Simulation summary

one-shot HSE06 on r2SCAN+rVV10 orbitals and geometries run on substrate-free HfO₂ film 8 cation layers thick, cut parallel to the (112) plane of the tetragonal P42/nmc crystal, planes indexed using lattice constants 3.6, 3.6, 5.2 Å, after adsorption of 1 HF on each face of the 36 Å² cell (remark: this method missed its lab check; it may have no barrier to the lower form; sensitive to the arrangement of H; only metastable; the k-mesh can miss a band edge) finished: ionisation energy (from the bulk band edge, mean of both faces) = 9.45 eV
one-shot HSE06 on r2SCAN+rVV10 orbitals and geometries run on slab model of the monoclinic ZrO₂ (1̄11) surface (P21/c, free-standing, 4 cation layers), unpassivated (remark: this method missed its lab check; the k-mesh can miss a band edge) finished: ionisation energy (from the bulk band edge, mean of both faces) = 7.89 eV
r2SCAN+rVV10 run on free-standing wz-GaN(101̄0) (bulk space group P6_3mc, thickness of 3 cation layers), unpassivated (remark: the same calculation in HSE06 missed its lab check; the k-mesh can miss a band edge) finished: ionisation energy (from the bulk band edge, mean of both faces) = 6.12 eV
one-shot HSE06 on r2SCAN+rVV10 orbitals and geometries run on Pca2_1 Hf₀.₅Zr₀.₅O₂ (111) slab in vacuum (6 cation layers), polar c axis, alternating Hf and Zr planes, 1×2 supercell, 2 OH⁻ adsorbed on the positive surface and 2 H⁺ on the negative surface per 91 Å² cell (remark: this method missed its lab check; sensitive to the arrangement of H; the k-mesh can miss a band edge) finished: ionisation energy (from the bulk band edge, polarization's positive face) = 7.77 eV, ionisation energy (from the bulk band edge, polarization's negative face) = 7.13 eV
HSE06 on r2SCAN+rVV10 geometries run on free-standing (0001) film of 5 cation layers cut from layered hexagonal (P63/mmc) ZnO, pristine surface, indexed using lattice parameters 3.4, 3.4 and 4.4 Å (remark: not checked against measurements; the k-mesh can miss a band edge) finished: ionisation energy (mean of both faces) = 6.49 eV, electron affinity (mean of both faces) = 3.55 eV, calculated band gap (counting any surface states) = 2.94 eV